Simulation summary

Crystal  Symmetry  experiment  Method  Result
Ba2SiGeO6  P21, No. 4  -  vdW-DF-cx  directional harmonic mean hole mass ⟨1/mh*⟩⁻¹ 5.322 m0
wurtzite zinc selenide  P63mc, No. 186  a = 3.98, c = 6.53 Å (wurtzite), density 5.26 g/cm³ (wurtzite, 300 K)  PBE  cell length a 4.043 Å; c 6.640 Å; ρ_calc 5.099 g cm⁻³; average nearest-neighbour interatomic distance 2.479 Å; shortest interatomic distance 2.479 Å